DFT results

compound	case	theory	remark	result
monoclinic Ga2O3	interstitial nitrogen atom, charge +3, atom: Ga with 5 O at 1.89 to 2.04 Å, 4.1 Å from the defect	PBEsol ΔSCF on r2SCAN geometries	such values missed their lab check, which had only other elements; metastable, as the same atoms form a lower defect	Ga 2p binding energy shift with respect to the corresponding site in the pristine bulk 1.27 eV; Ga 2p core-level shift with respect to the site-averaged pristine bulk value 1.20 eV
copper (100) surface, bare before adsorption, with 3.9 × 10¹⁴ H atoms/cm² adsorbed	1.01 nm² surface cell	r2SCAN+rVV10	this method missed its lab check on level shifts	E_vac − EF 4.59 eV; modification-induced work function change, ΔΦ 0.00 eV